crystal; symmetry; system; functional; remark; result
diamond-cubic germanium; -; substitutional As dopant (As_Ge), dopant-favourable growth limit, (Δμ_As, Δμ_Ge) = (-0.12, 0) eV with respect to the elements; r²SCAN with HSE06 band edges + a hydrogenic model with r²SCAN's band mass; "an unsure finite-size correction; not converged with the cell's size; not checked against measurements"; E_form at the VBM (q = 0) 0.94 eV
cubic ScAl; Pm-3m; Cl at a vacancy trap on the Al sublattice, 1 Al and 4 Sc around the chlorine atom; PBEsol on rescaled r²SCAN geometries; not checked against measurements; "interstitial Cl–vacancy binding energy without zero-point correction (positive = attractive) 2.08 eV; trapping energy of interstitial chlorine at the vacancy (positive if trapping is favourable, including r2SCAN zero-point energy) 2.09 eV"
reaction Ru(C2H5)Cp(CO)2* → Ru(cyclo[CCHCHCHCH])(C2H5)(CO)2* + H* on Ru(10-11); -; -; optB88-vdW//rev-vdW-DF2; "this method puts whole depositions too far uphill; a ligand is bound by another atom than usual; a pose with a barely broken bond is lower"; energy change of the surface reaction, each species adsorbed on its own -1.20 eV
hydrolysis of the Si–Ge bond in the SiGe cluster model SiH2(GeH3)-GeH3 by H2O in aqueous solution; -; 3 additional explicit water molecules, pure water, associative mechanism; ωB97M-V/C-PCM//B3LYP-D4; "this method missed its lab check; the change with temperature is unreliable; ωB97M-V's barriers for Ge and SiGe are far above those from measured etch rates"; "log10 of the per-bond transition state theory rate in s⁻¹ at 80 °C in pure H2O -7.7; log10 of the per-bond transition state theory rate in s⁻¹ at 160 °C in pure H2O -5.4"
surface reaction HI(ads) → H(ads) + I(ads) on Al/Co-terminated CoAl(110); -; -; harmonic transition-state theory on RPBE//rev-vdW-DF2; the saddle is mainly another motion than the bond's breaking; "log10 of the forward rate constant in s⁻¹ at 200 °C 11.8; log10 of the forward rate constant in s⁻¹ at 300 °C 11.9; log10 of the forward rate constant in s⁻¹ at 400 °C 12.0; log₁₀(k_−1/s⁻¹), reverse step, per site with θ = 1 for each reacting adsorbate, T = 300 °C -6.2; log10 of the reaction probability per gas-surface collision at 300 °C -2.1"
gas-phase OH elimination from WF3(OH)⁻ yielding WF3⁻; -; -; ωB97M-V//ωB97X-D3(BJ); not checked against measurements; dissociation energy at 0 K 4.92 eV
atomic I adsorbed on Si-terminated CoSi2(111); -; -; optB88-vdW//rev-vdW-DF2; the same calculation in rev-vdW-DF2 missed its lab check on binding energies; "ΔG_ads (harmonic approximation, 200 °C, 10 Pa) -1.48 eV; ΔG_ads (harmonic approximation, 300 °C, 10 Pa) -1.28 eV; ΔG_ads (harmonic approximation, 400 °C, 10 Pa) -1.08 eV"
freestanding (0001)-oriented film of wurtzite AlN (P63mc, 4 cation layers thick); -; bare, faces named by its polarization as cut; r²SCAN+rVV10; "not checked against measurements; the film left that phase as it relaxed, and what it became depends on the search"; "slab energy in excess of the bulk crystal divided by the total area of both surfaces 2.473 J m⁻²; energy referenced to the bulk hexagonal wurtzite (P63mc) crystal 643.0 meV per cation; vacuum level on the side the polarization points toward minus that on the opposite side -0.02 eV"